evGW0 from r2SCAN run on tetragonal K2ZnSiTe4 (I-42m) finished: lowest direct quasiparticle bandgap at the evGW₀ level = 2.56 eV
MS2 run on hexagonal RbHgSb (P63/mmc) finished: computed band gap = 0.00 eV
r2SCAN run on hexagonal Ti6Si2B (P-62m) finished: formation enthalpy = -0.69 eV atom⁻¹
r2SCAN run on orthorhombic Y2Ir2Si (Immm) finished: bulk modulus = 130 GPa